Simulation summary

crystal & space group & theory & m_e* [m₀] \\
\hline
cubic AcInF₆ & Fm3̄m & r²SCAN & 0.62 \\
orthorhombic CsI₃ & Pnma & r²SCAN+rVV10 & 3.00 \\
Li3Nd2(BO3)3 & P21/c & r²SCAN & 3.70 \\
double perovskite La₂MgSnO₆ & - & r²SCAN & 0.70 \\